DFT results

Q: What does ωB97X-D3(BJ) give for the gas-phase protolysis Rh(Me-amd)(CO)2 + HI → RhI(CO)2 + HMe-amd (HMe-amd: N,N'-dimethylacetamidine, Me-amd: N,N'-dimethylacetamidinate)?
A: The Rh–I internuclear separation for the new bond in the first-listed product is 2.53 Å, the Rh-I Mayer BO (bond formed, product 1) is 0.92, the net atomic charge of Rh in the first product by Hirshfeld partitioning is 0.21 e, the r(H–N) for the bond formed in the second product is 1.00 Å and the Mayer bond order between the newly bonded H and N atoms in the second product is 0.97.

Q: What does a collision-limit estimate on ωB97M(2)//PBE0-D3(BJ) give for the gas-phase reaction [Sn(OiPr)2]2 → 2 Sn(OiPr)2 (remark: not checked against measurements)?
A: The log10(k∞,max/s⁻¹) at 200 °C is 2.9, the log10(k∞,max/s⁻¹) at 300 °C is 6.1 and the log10(k∞,max/s⁻¹) at 400 °C is 8.4.

Task: estimate the rev-vdW-DF2 result for a 5-layer stack of BN in Ab Ca Ab Ca Ac stacking (sites lettered from the bottom, anions in capitals) (remark: not checked against measurements).
Answer: calculated band gap 4.29 eV

Q: What does RPBE//rev-vdW-DF2 give for the reaction Rh(Me-amd)* + H* → Rh* + HMe-amd* on Rh(111) (HMe-amd: N,N'-dimethylacetamidine, Me-amd: N,N'-dimethylacetamidinate) (remark: the saddle is only one stage's, and another may be higher; DFT didn't follow the whole path)?
A: The activation barrier from reactants adsorbed at infinite separation is 0.53 eV.

Q: What does harmonic transition-state theory on optB88-vdW//rev-vdW-DF2 give for SiHCH3(a) → CH3(a) + SiH(a) on the molybdenum (110) surface (remark: the same calculation in rev-vdW-DF2 missed its lab check on barriers)?
A: The log10(kf/s⁻¹) at 200 °C is 1.1, the log10(kf/s⁻¹) at 300 °C is 3.0, the log10(kf/s⁻¹) at 400 °C is 4.3 and the log₁₀(k_−1/s⁻¹), reverse step, per site with θ = 1 for each reacting adsorbate, T = 300 °C is 3.5.

Task: estimate the DFT (r2SCAN) result for the La-H pair (La_Hf–H_i) in m-hafnia (net spin 0 μB at charge 0 and 1 μB at charge -1) (remark: one charge is never the lowest (negative U); one charge would lose its carrier to a band; the host also self-traps holes; such values missed their lab check).
Answer: emission bandwidth at 0 K for hole capture by a center of charge -1 0.51 eV

Q: What does scalar-relativistic r2SCAN give for the indium–xenon neutral-atom pair in isolation (lowest electronic state found, positive if the Xe end is positive)?
A: The electric dipole moment at an internuclear distance of 1.4 Å is 4.48 D, the electric dipole moment at an internuclear distance of 1.5 Å is 4.70 D, the electric dipole moment at an internuclear distance of 1.6 Å is 4.85 D, the electric dipole moment at an internuclear distance of 1.8 Å is 4.93 D, the electric dipole moment at an internuclear distance of 2 Å is 4.70 D and the electric dipole moment at an internuclear distance of 2.2 Å is 4.22 D.

Q: What does ωB97M-V//ωB97X-D3(BJ) give for the gas-phase dissociation AsH2(OiPr)⁺ → AsH2 + OiPr⁺ (rearranged) (remark: not checked against measurements; the ion is at best metastable)?
A: The ΔE_diss(0 K) is -0.51 eV.